Simulation summary

[ωB97M-V//r²SCAN+rVV10] amorphous SiO2 with an OH coverage of 4.1 nm⁻², etch step (*O)2Si(OH)2 + H2O(g) → (*O)Si(OH)3 + *OH (H2O breaking the Si-O back bond), initial Si site coordination: 4 O at 1.60/1.63/1.64/1.64 Å, A_cell = 1.45 nm² (remark: r2SCAN+rVV10 missed its lab check on barriers; a higher saddle may lie on the way; one patch of a glass that a learned potential made; one site of one small amorphous model; the surface is metastable, as it has a lower form): activation barrier (from the adsorbed state) = 1.34 eV, transition-state energy (relative to the separated reactants) = 0.76 eV
[RPBE//r²SCAN+rVV10] MgF2(110), ligand transfer F* + SiHCl(CH3)2 → Cl* + SiHF(CH3)2, which hands Cl to a top Mg atom (originally bonded to 5 F), 1.58 nm² cell (remark: r2SCAN+rVV10 missed its lab check on barriers): activation barrier (from the adsorbed state) = 0.91 eV, transition-state energy (relative to the separated reactants) = 0.79 eV, reverse barrier (from the adsorbed products) = 0.30 eV
[rev-vdW-DF2//r²SCAN+rVV10] a-Si3N4 with an areal density of 4.3 per nm² for NH2 and 4.3 per nm² for NH, reaction [CHO2]* + Ru(EtCp)2 → EtCp* + [CHO2]Ru(EtCp) (Ru(EtCp)2 = bis(ethylcyclopentadienyl)ruthenium) at a full inhibitor layer of HCOOH (bound by HCOOH + NH2* → CHO2* + NH3; 4.3 per nm²), less one molecule per cell,, simulation cell cross-section 1.16 nm² (remark: not checked against measurements; a higher saddle may lie on the way; crowded by its periodic images; from a constrained structure, not a true saddle; its edge-sharing tetrahedra may be unusually reactive; one patch of a glass that a learned potential made; the slab has a lower form): activation barrier (from the adsorbed state) = 4.16 eV
[r²SCAN+rVV10] H-terminated Si(110) except at the reaction site, reaction GeCl4(g) → GeCl3* + Cl* (dissociative adsorption) at two top atoms that surface each other across a trough (bare Si and bare Si), periodic surface cell, 1.25 nm² (remark: this method missed its lab check on barriers): activation barrier (from the adsorbed state) = 0.03 eV, transition-state energy (relative to the separated reactants) = -0.33 eV, reverse barrier = 2.61 eV, overall barrier (largest rise from any state to a later one) = 0.03 eV
[RPBE//r²SCAN+rVV10] otherwise H-covered diamond(001)-2×1, reaction Cl* + H* → HCl(g) (recombinative desorption) at the two atoms of one dimer (C-Cl and C-H), periodic surface cell, 1.01 nm² (remark: r2SCAN+rVV10 missed its lab check on barriers; the products lie above the transition state; the saddle covers only part of the step): activation barrier = 2.16 eV, overall barrier (largest rise from any state to a later one, desorption included) = 2.41 eV
[HSE06-D3(BJ)//r²SCAN+rVV10] Si0.5Ge0.5(100)-2×1 surface with one hydrogen atom bonded to each end of every dimer, reaction GeH4 → GeH3* + H* (opening one of the surface's Si-Ge bonds), simulation cell cross-section 1.22 nm² (remark: r2SCAN+rVV10 missed its lab check on barriers; one random arrangement of the alloy): activation barrier (from the adsorbed state) = 2.13 eV, transition-state energy (relative to the separated reactants) = 1.81 eV
[rev-vdW-DF2//r²SCAN+rVV10] otherwise H-terminated Ge(001)-(2×1), reaction SiH3* → SiH* + H2(g) (elimination from an adsorbed fragment; the group's H leaves with one of its own H atoms) at the two atoms of one dimer (Ge-SiH3 and Ge-H), periodic surface cell, 2.56 nm² (remark: not checked against measurements): activation barrier = 2.04 eV, reverse barrier (from the adsorbed products) = 0.33 eV
[rev-vdW-DF2//r²SCAN+rVV10] Mo(110) with 3.6×10¹⁴ Cl/cm² on its terrace, etch step *MoOCl2 + *Cl → MoOCl3(g) (the Mo is an adatom, and takes Cl from the terrace), 1.12 nm^2 surface supercell (remark: not checked against measurements; a higher saddle may lie on the way; the saddle may be that of another motion): activation barrier = 0.74 eV
[r²SCAN+rVV10] amorphous HfO2 with 6.7 OH/nm², reaction Hf(NEtMe)4 → HfC12H32N4(H)* (in which the surface's O-H bond parts, with what it took from the surface in brackets; Hf(NEtMe)4 = tetrakis(ethylmethylamido)hafnium) at a full inhibitor layer of trimethoxy(propyl)silane (bound by Si(nPr)(OMe)3 + H* → SiC5H13O2* + CH4O; 2.5 per nm²), less one molecule per cell,, simulation cell cross-section 1.19 nm² (remark: not checked against measurements; crowded by its periodic images; one patch of a glass that a learned potential made): activation barrier (from the adsorbed state) = 0.35 eV
[r²SCAN+rVV10] bare germanium (001) wafer surface, 2×1 reconstructed, reaction As (second layer) + Ge (top layer) → As (top layer) + Ge (second layer) (direct exchange between the top two layers; the two bonded atoms swap places directly, with no adatom or vacancy to help), periodic surface cell, 2.56 nm² (remark: not checked against measurements): activation barrier = 1.29 eV, reverse barrier = 1.81 eV